Calculated properties

With r2SCAN, we obtain for an O atom (bonded to 1 Ga and 3 Zn; 3.30 Å from the defect) at an O vacancy (charge +2; the missing O was bonded to 4 Zn; nearest metals Zn at 2.2 Å, Zn at 2.6 Å, Zn at 3.0 Å, Ga at 3.1 Å and Zn at 3.2 Å) in Ga-Zn-O in the amorphous phase (Ga:Zn at. ratio 1:2) (remark: such values missed their lab check; a learned potential made the glass) a ¹⁷O quadrupole coupling C_Q (eQV_zz/h) of -2.09 MHz and an EFG asymmetry parameter η of 0.68.
With r²SCAN on r²SCAN+rVV10 geometries, we obtain for intact adsorbed GaEt3 on (111) surface of TiN with a full oxygen overlayer where the next nitrogen layer would lie and hydrogen on every third oxygen atom (areal coverage of 1.08 per square nanometer) (remark: an idealized termination) a surface work function in the presence of the adsorbate of 4.17 eV.
With HSE06, we obtain for B on the Si site complexed with O on the N site (B_Si–O_N) in beta-Si3N4 (space group P6_3/m, no. 176) (most stable configuration of each charge state) (remark: not checked against measurements) a minimum principal component of the elastic dipole tensor for q = 0 (positive = expansive) of -14.3 eV, a second-largest principal component of the elastic dipole tensor for charge state 0 (positive if the defect expands the lattice) of -8.9 eV and an elastic dipole tensor, max. principal value (q = 0, > 0 for expansion) of 1.7 eV.
Calculations on the protonolysis reaction NbF5 + (CH3)2NNH2 → Nb(CH3N(CH3)NH)F4 + HF in the gas phase with ωB97M-V//ωB97X-D3(BJ) yield a ratio of the Eckart tunneling-corrected to the uncorrected rate constant for the highest TS at 100 °C of 1, a ratio of the Eckart tunneling-corrected to the uncorrected rate constant for the highest TS at 200 °C of 1, a ratio of the Eckart tunneling-corrected to the uncorrected rate constant for the highest TS at 300 °C of 1 and a ratio of the Eckart tunneling-corrected to the uncorrected rate constant for the highest TS at 400 °C of 1.
Calculations on one Al atom on free-standing pristine graphene, at 6% biaxial tension (at the top of the penetration barrier) with r²SCAN+rVV10 yield an out-of-plane distance from the center plane of the sheet of 0.00 Å, a Bader charge of Al of 2.41 e, an Al magnetic moment (Hirshfeld) of 0.08 μB, a spin moment of the whole cell (N↑ − N↓) of 1 μB, a shortest Al-C distance of 1.82 Å and a deformation energy, E_def, of the 2D sheet of 9.99 eV.
Calculations on an O atom (bonded to 1 In and 2 Ga at 1.87 to 2.35 Å) in amorphous In-Ga oxide (In:Ga = 3:1) (defect-free, quenched sample 1) with r2SCAN (remark: such values missed their lab check; a learned potential made the glass) yield a ¹⁷O quadrupole coupling C_Q (eQV_zz/h) of 4.56 MHz and an EFG asymmetry parameter η of 0.49.
With ωB97X-D3(BJ), we obtain for gaseous C2F3Cl⁻ (doublet, anion of: chlorotrifluoroethylene) a maximum Hirshfeld spin population on a single F atom of 0.06, a minimum Hirshfeld spin population on any C atom of 0.04, a maximum Hirshfeld spin population on a single C atom of 0.51 and a spin population (Hirshfeld) of the chlorine atom of 0.37.
With LAK on r²SCAN geometries, we obtain for a hydroxyl's H at interstitial H (charge +1) in amorphous oxide with a metal composition of In:Ga:Zn = 3:2:1 (remark: such values missed their lab check, which had only other elements; a learned potential made the glass; some sites include a lasting rearrangement of the glass) a mean magnitude of the ²H quadrupolar coupling constant C_Q over 8 sites of 0.239 MHz, a ²H C_Q magnitude (min. of 8 sites) of 0.149 MHz, a ²H C_Q magnitude (max. of 8 sites) of 0.284 MHz and a ²H NQCC (C_Q) magnitude scatter (1σ, N = 8 sites) of 0.041 MHz.
With r2SCAN, we obtain for copper solute at the Σ9 (221)[1-10] coincidence-site-lattice symmetric tilt boundary in bcc molybdenum (most favorable interstitial site, 1 solute per 0.89 nm² of boundary) (remark: this method missed its lab check) a segregation energy from substitutional solution in bulk molybdenum (negative when the solute is bound) of -1.08 eV.
With r2SCAN, we obtain for a Ga atom (bonded to 4 O at 1.78 to 1.87 Å) in amorphous oxide with a metal composition of In:Ga:Zn = 1:1:4 (quenched sample no. 4, free of defects) (remark: such values missed their lab check; a learned potential made the glass) a ⁷¹Ga QCC (C_Q) of -16.9 MHz and an EFG asymmetry parameter η of 0.62.
With rev-vdW-DF2 on r²SCAN+rVV10 geometries, we obtain for a single V adatom on freestanding graphene with a four-atom hole (one C and its three neighbours) passivated by one H per rim atom (6 rim atoms) (remark: the same calculation in r2SCAN+rVV10 missed its lab check) a binding energy at the global-minimum site with respect to the free atom, positive if bound of 2.73 eV and an energy of the lowest-energy site referenced to the adatom on the pristine sheet of -1.46 eV.
Calculations on Cu on the Hf site (Cu_Hf) in monoclinic HfO2 (space group P2_1/c, no. 14) (net magnetization 2 μB (q = -1), 1 μB (q = -2), metastable geometry for q = -1) with r2SCAN (remark: from an extrapolated curve; such values missed their lab check) yield an E(q = -1, R_eq of q = -2) − E(q = -1, R_eq of q = -1) of 1.36 eV.
With B2GP-PLYP-D3(BJ)//ωB97X-D3(BJ), we obtain for the gas-phase dissociative electron attachment e⁻ + Ru(PhEt)(C4H6) → Ru(PhEt)⁻ + 1,3-C4H6 (PhEt: ethylbenzene, ligand: butadiene) (remark: not checked against measurements) a thermodynamic energy threshold E_thr at 0 K of 3.47 eV.
Calculations on the surface reaction CHCHCHCHCCHO_ads → CCHCHCHCCHO_ads + H_ads on single-crystal Ir(211) with RPBE//rev-vdW-DF2 yield an energy barrier for the surface reaction from the adsorbed initial state of 0.72 eV.
Calculations on the gas-phase reaction e + Ru(CO)4(OH2) → H2O⁺ + Ru(CO)4 + 2e with PBE0-D3(BJ)//ωB97X-D3(BJ) (remark: not checked against measurements) yield a thermodynamic energy threshold E_thr at 0 K of 12.68 eV.
With r²SCAN+rVV10, we obtain for wurtzite-type Al0.75Sc0.25N with gallium substituted on 33.3% of the cation sites (zero pressure, one Al20Ga16Sc12N48 SQS) an ECN(N) of 3.8 and a mean bond distance of N to its bonded neighbours of 1.949 Å.
Calculations on a vacancy of In in zinc-blende InP (space group F-43m) (net spin 1 μB at charge 0 and 2 μB at charge -1, in a metastable form at charge 0) with DD-r²SCAN (remark: the same atoms are lower as another defect; may be a broken-symmetry spin state; the spin is unsure; other motions may carry the capture; from an extrapolated curve; such barriers missed their lab check, and real ones can be far lower) yield a Marcus barrier for electron capture in charge state 0 of 0.43 eV.
With B3LYP-D4/C-PCM, we obtain for the cleavage of the Al–O bond by aqueous H2PO4⁻ in the Al(OH)2(H2O)-OAl(OH)2(H2O) cluster model of Al2O3 (pathway with the entering group first bound to the metal, at 1 M etchant with 3 more explicit waters) (remark: this method missed its lab check; the metal has fewer neighbors than in many solids, so may react far more easily than its film; the metal may hold too few waters; ωB97M-V's barriers on metals are below measured ones; forms with a further bridge, which can be much lower, were left out) a rise in G at 25 °C evaluated between the same two points as the ωB97M-V barrier of 45.0 kJ/mol.
Calculations on w-GaN:(Mg,O) with Mg substituting 8.33% of cations and O substituting 8.33% of anions (zero pressure, one Ga44Mg4N44O4 SQS) with HSE06 (remark: not checked against measurements) yield an a of 3.196 Å and a c-axis lattice constant of 5.183 Å.
With DD-PBE0 on HSE06 geometries, we obtain for the Se–vacancy pair (Se_Si–V_Si) in c-Si (charge 0, spin 1, about C3v symmetry, nucleus: Si with 4 Si at 2.36 to 2.37 Å, 3.99 Å from the atom with the most spin, mean of 6 alike) (remark: the ground state is unsure; the isotropic part lacks core polarization) an isotropic part of the ²⁹Si hyperfine tensor of -11.3 MHz and an anisotropic part b of the silicon-29 hyperfine interaction (where A∥ = a + 2b) of -1.99 MHz.
With rev-vdW-DF2//r²SCAN+rVV10, we obtain for the reaction SiH2(g) → SiH2* (addition to dangling bonds; the Si atom bridges the two sites) at two neighbouring atoms of a step's edge (bare Si and bare Si) on H-precovered 4H-SiC(000-1) surface with bilayer steps, bare only where the reaction needs open sites (2.62 nm² surface cell) (remark: not checked against measurements; a structure isn't fully relaxed; its electronic state is in doubt; one of the step's bonds has already formed) a reactant adsorption energy (negative if bound) of -2.53 eV.
With r2SCAN, we obtain for a water impurity in amorphous InGaZnO4 (one extra H2O, in molecular form or as two OH groups) (at a site beside a void where it rests at charge 0 as two hydroxyls, with O bonded to Ga at 1.96 Å, Zn at 2.12 Å, In at 2.40 Å, and O bonded to Ga at 1.98 Å, Zn at 1.99 Å, Fermi level at the conduction band minimum, against water vapour) (remark: a learned potential made the glass; not checked against measurements, and a related check on crystals missed; without dispersion; one site in one model) a defect formation energy, q = 0 of -1.06 eV.
Calculations on B on the Ge site complexed with H in an interstitial position (B_Ge–H_i) in zinc-blende SiGe (an ordered alloy, charge 0, C3v symmetry, local vibrational mode: the 6th highest of 6, in a phonon gap) with r2SCAN (remark: its lab check passed, but had no case like this) yield an isotopic shift Δν in the harmonic approximation (¹⁰B relative to ¹¹B at the B atom of the defect) of 1.2 cm-1 and a change in harmonic wavenumber when one silicon-28 atom 1.63 Å from the defect's hydrogen is replaced by silicon-30 of -3.9 cm-1.
With r²SCAN-D4//ωB97X-D3(BJ), we obtain for the reaction InI2(g) → InI(g) + I(g) (remark: not checked against measurements) a BDE at 0 K of 1.18 eV.